At the PBEsol level, BiAlO3 (space group Cm) shows an enthalpy of formation of -2.2 eV atom⁻¹. According to rSCAN, intermetallic Ti2AgAl3 (space group P3m1) has an enthalpy of formation of -0.1 eV atom⁻¹. According to WC, potassium carbide (KC) (space group Immm) has an enthalpy of formation of 0.3 eV atom⁻¹. At the mBEEF level, intermetallic CaCu4In (space group F-43m) shows an enthalpy of formation of -0.2 eV atom⁻¹.